Simulation summary

ωB97X-D3(BJ) gives gaseous Si(vinyl)4⁺ (doublet, rearranged, cation of: tetravinylsilane) a Hirshfeld charge on Si of 0.51 e and a Hirshfeld spin population on the Si atom of 0.16.
ωB97X-D3(BJ) gives gaseous SiH2(SMe)⁻ (singlet, anion of: dihydrido(methanethiolato)silicon) a Hirshfeld charge on Si of -0.31 e, a q_Hirshfeld of each terminal H on the central Si of -0.15 e and a Hirshfeld charge on the methanethiolato ligand of -0.38 e.
ωB97X-D3(BJ) predicts that gaseous Si(CF3)2⁺ (doublet, rearranged, cation of: bis(trifluoromethyl)silicon) has a Hirshfeld charge on Si of 0.72 e and a Hirshfeld spin population on the Si atom of 0.35.
ωB97X-D3(BJ) gives gaseous SiCpH2⁺ (singlet, cation of: (cyclopentadienyl)dihydridosilicon) a Hirshfeld charge on Si of 0.55 e, a Hirshfeld charge on the Cp ligand of 0.48 e and a q_Hirshfeld of each terminal H on the central Si of -0.01 e.
ωB97X-D3(BJ) gives gaseous SiH2(NMe2)2⁺ (doublet, cation of: bis(dimethylamino)silane) a Hirshfeld charge on Si of 0.49 e, a q_Hirshfeld of each terminal H on the central Si of -0.04 e, a Hirshfeld fragment charge of each dimethylamide ligand of 0.29 e, a Hirshfeld spin population on the Si atom of 0.02, a Hirshfeld spin population of each monatomic H ligand on the central Si of 0 and a spin population on each dimethylamido group from Hirshfeld partitioning of 0.48.
ωB97X-D3(BJ) gives gaseous Si(NMe2)3(OMe)⁺ (doublet, cation of: tris(dimethylamino)(methoxy)silane) a Hirshfeld charge on Si of 0.52 e, a q_min (Hirshfeld, one NMe2 ligand) of 0.03 e, a most positive Hirshfeld fragment charge of a dimethylamido (NMe2) ligand of 0.33 e, a Hirshfeld charge of the OMe group of -0.06 e, a Hirshfeld spin population on the Si atom of 0.01 and a min. Hirshfeld spin pop., single NMe2 ligand of 0.00.
ωB97X-D3(BJ) gives gaseous SiCl(OH)3 (name: chlorotrihydroxysilane) a Hirshfeld charge on Si of 0.52 e, a Hirshfeld charge on Cl of -0.16 e and a net Hirshfeld charge per coordinated OH group of -0.12 e.
ωB97X-D3(BJ) gives gaseous SiCl2I⁺ (singlet, cation of: dichloroiodosilyl radical) a Hirshfeld charge on Si of 0.51 e, a Hirshfeld charge on each Cl atom of 0.10 e and a Hirshfeld charge on I of 0.29 e.
ωB97X-D3(BJ) gives gaseous SiMe(OEt)2⁺ (singlet, cation of: diethoxo(methyl)silicon) a Hirshfeld charge on Si of 0.75 e, a charge on the methyl ligand from Hirshfeld population analysis of 0.13 e and a Hirshfeld charge on each ethoxo ligand of 0.06 e.
ωB97X-D3(BJ) gives gaseous SiEtF2⁻ (singlet, anion of: ethyldifluorosilicon) a Hirshfeld charge on Si of -0.09 e, a Hirshfeld charge on the ethyl group of -0.32 e and a Hirshfeld charge on each F atom of -0.29 e.
ωB97X-D3(BJ) predicts that gaseous SiMe2(CF3)⁺ (singlet, cation of: dimethyl(trifluoromethyl)silicon) has a Hirshfeld charge on Si of 0.71 e, a q_Hirshfeld per Me ligand of 0.14 e and a net charge on the trifluoromethyl ligand from Hirshfeld population analysis of 0.01 e.
ωB97X-D3(BJ) predicts that gaseous SiH3(NsBu2)⁺ (doublet, cation of: (di-sec-butylamino)silane (DSBAS)) has a Hirshfeld charge on Si of 0.43 e, a q_Hirshfeld of each terminal H on the central Si of -0.04 e, a Hirshfeld charge on the di-sec-butylamido ligand of 0.68 e, a Hirshfeld spin population on the Si atom of 0.04, a Hirshfeld spin population of each monatomic H ligand on the central Si of 0 and a Hirshfeld spin population on the di-sec-butylamido ligand of 0.92.
ωB97X-D3(BJ) predicts that gaseous SiH(NHtBu)2⁻ (singlet, anion of: bis(tert-butylamido)hydridosilicon) has a Hirshfeld charge on Si of -0.12 e, a Hirshfeld charge q of the H atom bonded only to the central Si of -0.15 e and a Hirshfeld charge on each tert-butylamido ligand of -0.37 e.
ωB97X-D3(BJ) predicts that gaseous SiCl2(CO)⁺ (doublet, cation of: carbonyldichlorosilicon) has a Hirshfeld charge on Si of 0.50 e, a Hirshfeld charge on each Cl atom of 0.07 e, a Hirshfeld charge of the carbonyl ligand of 0.36 e, a Hirshfeld spin population on the Si atom of 0.64, a spin population (Hirshfeld) of each chlorine atom of 0.12 and a Hirshfeld spin population on the carbonyl ligand of 0.11.
ωB97X-D3(BJ) gives gaseous SiCl3(NEt2) (name: trichloro(diethylamino)silane) a Hirshfeld charge on Si of 0.37 e, a least positive Hirshfeld charge at a single Cl center of -0.13 e, a most positive Hirshfeld charge on a single Cl atom of -0.10 e and a Hirshfeld charge on the NEt2 ligand of -0.04 e.
ωB97X-D3(BJ) gives gaseous SiEt(OMe)⁻ (doublet, anion of: ethyl(methoxo)silicon) a Hirshfeld charge on Si of -0.32 e, a Hirshfeld charge on the ethyl group of -0.33 e, a Hirshfeld charge of the OMe group of -0.35 e, a Hirshfeld spin population on the Si atom of 0.77, an ethyl group Hirshfeld spin population of 0.12 and a methoxido ligand spin population from Hirshfeld analysis of 0.10.
ωB97X-D3(BJ) gives gaseous SiI3⁻ (singlet, anion of: triiodosilyl radical) a Hirshfeld charge on Si of -0.07 e and a Hirshfeld charge on each I atom of -0.31 e.
ωB97X-D3(BJ) predicts that gaseous Si(NH2)3 (name: triamidosilicon) has a Hirshfeld charge on Si of 0.31 e, a Hirshfeld q(NH2) per ligand of -0.10 e, a Hirshfeld spin population on the Si atom of 0.67 and a Hirshfeld spin population ρs of each NH₂ ligand of 0.11.
ωB97X-D3(BJ) predicts that gaseous SiMe2Et⁻ (singlet, anion of: ethyldimethylsilicon) has a Hirshfeld charge on Si of -0.17 e, a q_Hirshfeld per Me ligand of -0.27 e and a Hirshfeld charge on the ethyl group of -0.30 e.
ωB97X-D3(BJ) gives gaseous SiCl3(NCO)⁺ (doublet, cation of: trichloro(isocyanato)silane) a Hirshfeld charge on Si of 0.47 e, a least positive Hirshfeld charge at a single Cl center of 0.04 e, a most positive Hirshfeld charge on a single Cl atom of 0.13 e, a Hirshfeld charge on the isocyanato ligand of 0.32 e, a Hirshfeld spin population on the Si atom of 0.01 and a lowest Hirshfeld spin population (Nα − Nβ) on one Cl atom of 0.00.
ωB97X-D3(BJ) gives gaseous SiH(vinyl)⁺ (doublet, cation of: hydrido(vinyl)silicon) a Hirshfeld charge on Si of 0.74 e, a Hirshfeld charge q of the H atom bonded only to the central Si of 0.02 e, a net Hirshfeld charge of the vinyl fragment of 0.24 e, a Hirshfeld spin population on the Si atom of 0.79, an integrated spin density on the monoatomic H ligand of the central Si (Hirshfeld partitioning) of 0.10 and a net spin population on the vinyl moiety from Hirshfeld partitioning of 0.12.
ωB97X-D3(BJ) predicts that gaseous SiCl2(NHtBu)⁻ (singlet, anion of: (tert-butylamido)dichlorosilicon) has a Hirshfeld charge on Si of -0.01 e, a least positive Hirshfeld charge at a single Cl center of -0.37 e, a most positive Hirshfeld charge on a single Cl atom of -0.32 e and a Hirshfeld charge on the tert-butylamido ligand of -0.30 e.
ωB97X-D3(BJ) predicts that gaseous SiH3(dmae) (name: (2-dimethylaminoethoxy)silane) has a Hirshfeld charge on Si of 0.33 e, a q_Hirshfeld of each terminal H on the central Si of -0.09 e and a Hirshfeld charge on the 2-dimethylaminoethoxo ligand of -0.04 e.
ωB97X-D3(BJ) predicts that gaseous SiCl2(NEt2) (name: dichloro(diethylamido)silicon) has a Hirshfeld charge on Si of 0.28 e, a Hirshfeld charge on each Cl atom of -0.13 e, a Hirshfeld charge on the NEt2 ligand of -0.02 e, a Hirshfeld spin population on the Si atom of 0.62, a spin population (Hirshfeld) of each chlorine atom of 0.10 and a Hirshfeld ρ_spin(NEt2) of 0.16.